{"formula": "Li2CO3·H2O(001)", "sg": "No. 15", "xc": "r2SCAN+rVV10", "ionization potential (semilocal DFT) [eV]": 6.20, "electron affinity Eea calculated with a semilocal XC functional [eV]": 0.79}
{"formula": "NdBO3(010)", "sg": "No. 62", "case": "against: SiC", "xc": "r2SCAN", "remark": "about 1.6 eV less on a face of like energy; 4f levels left out", "ionization potential (semilocal DFT) [eV]": 7.30, "electron affinity Eea calculated with a semilocal XC functional [eV]": 2.05, "barrier Φh for holes injected from cubic SiC (no hybrid functional) [eV]": 1.11, "semilocal barrier height ΦB from cubic SiC (lower of the electron and hole values) [eV]": 1.11}